{"compound": "Li5AsO5", "space_group": "C2/m, No. 12", "method": "r2SCAN", "bulk modulus [GPa]": 106}